Computed values

Q: What does LDA give for silver bismuth telluride (AgBiTe2) (R-3m)?
A: The density of states within about 0.4 eV of the Fermi energy is 0.245 states/eV per atom.

Task: estimate the SevenNet-0 (machine-learned potential) result for a neutral In interstitial in In7AlSb8 (Amm2) (32-atom cell, from the pure elements).
Answer: formation energy 1.15 eV

Task: estimate the r2SCAN result for ordered Ta0.2Nb0.8Mo (P4/mmm).
Answer: a-axis length 3.218 angstrom and cell parameter along the c axis 16.10 angstrom

Task: estimate the MVS result for a sheet of MgSn3O4 (C2/m) (2 layers).
Answer: E_vac − E_VBM 4.91 eV

Task: estimate the PBEsol result for τ-boride Co20Al3B6.
Answer: a-axis length 10.33 angstrom

Task: estimate the HSE06 result for substitutional O on the N site (O(N)) in V4N2PAs (P-6m2) (1 in 8).
Answer: energy of substitution -0.43 eV

Q: What does PBEsol give for a (10-10)-oriented AuCoS2 surface (R-3m) (9.6 Å film)?
A: The work function Φ is 5.27 eV.

Q: What does PET-OMat-S (machine-learned potential) give for Y6Co3PdAu2C3 (C2/m)?
A: The polycrystalline shear modulus in the Voigt-Reuss-Hill approximation is 53.19 GPa, the E_VRH is 137.8 GPa, the maximum zone-centre vibrational frequency of the computational cell is 815.1 cm-1, the alloy formation enthalpy from the P4/mmm parent compounds Y2CoPdC and Y2CoAuC is -1.005 meV atom⁻¹, the isotropic Poisson ratio (VRH) is 0.296 and the aggregate compressional wave velocity VP is 4.901 km s⁻¹.

Task: estimate the HSE06 result for substitutional H on the N site (H(N)) in Al6C3N2 (R-3m) (1 in 8).
Answer: energy of substitution 4.17 eV

Task: estimate the HSE06 result for a (110)-oriented chalcopyrite Ga0.5Al0.5As surface (10.0 Å film).
Answer: computed band-gap energy 1.40 eV

Q: What does N12 give for a (010)-oriented PdAu4Al surface (Amm2) (8.0 Å film) (remark: doubtful: it includes the strain energy of another functional's geometry)?
A: The surface energy is 1.09 J m⁻².

Task: estimate the optPBE-vdW result for ordered NaBr0.2I0.8 (I4/mmm).
Answer: hole effective mass (harmonic mean over directions) 1.011 m_e